According to r2SCAN+U+rVV10, TlMnSnBr6 (space group P312) has a nearest neighbours (Mn–Br) of 2.69 Å, a nearest neighbours (Sn–Br) of 2.78 Å and a nearest neighbours (Tl–Br) of 3.24 Å. At the r2SCAN level, CaEuH6Re (space group F-43m, no. 216) shows a nearest neighbours (Re–H) of 1.77 Å, a nearest neighbours (Ca–H) of 2.61 Å and a nearest neighbours (Eu–H) of 2.61 Å. At the r2SCAN level, Mn2Pd9Ga (space group P4/mmm) shows a nearest neighbours (Pd–Ga) of 2.73 Å, a nearest neighbours (Pd–Pd) of 2.73 Å and a nearest neighbours (Mn–Pd) of 2.75 Å. According to r2SCAN, ZrCuAl2 (space group P4/mmm) has a nearest neighbours (Cu–Al) of 2.83 Å and a nearest neighbours (Zr–Al) of 2.83 Å. At the r2SCAN level, Ni2Pt9Au (space group P4/mmm) shows a nearest neighbours (Ni–Pt) of 2.70 Å, a nearest neighbours (Pt–Pt) of 2.71 Å and a nearest neighbours (Pt–Au) of 2.75 Å. At the r2SCAN level, KPu(AsO4)2 (space group C2/m) shows a nearest neighbours (As–O) of 1.63 Å, a nearest neighbours (Pu–O) of 2.11 Å and a nearest neighbours (K–O) of 2.80 Å. According to r2SCAN, Ir4Si4Sr3 (space group Immm, no. 71) has a nearest neighbours (Ir–Si) of 2.37 Å, a nearest neighbours (Sr–Ir) of 3.17 Å and a nearest neighbours (Sr–Si) of 3.21 Å. According to r2SCAN+rVV10, K2Mn3Se4 (space group Ibam, no. 72) has a nearest neighbours (Mn–Se) of 2.51 Å and a nearest neighbours (K–Se) of 3.43 Å. According to r2SCAN, Cr3V4W (space group Pmmm, no. 47) has a nearest neighbours (V–Cr) of 2.51 Å and a nearest neighbours (V–W) of 2.57 Å. According to r2SCAN+rVV10, C5H9N2O8Tb (space group C2221) has a nearest neighbours (N–H) of 1.02 Å, a nearest neighbours (H–C) of 1.09 Å, a nearest neighbours (C–O) of 1.25 Å and a nearest neighbours (Tb–O) of 2.29 Å. At the r2SCAN level, MgTi4Se8 (space group C2/m) shows a nearest neighbours (Ti–Se) of 2.52 Å and a nearest neighbours (Mg–Se) of 2.69 Å. At the r2SCAN level, KO8S2Sb (space group P21/c, no. 14) shows a nearest neighbours (S–O) of 1.44 Å, a nearest neighbours (Sb–O) of 2.03 Å and a nearest neighbours (K–O) of 2.75 Å.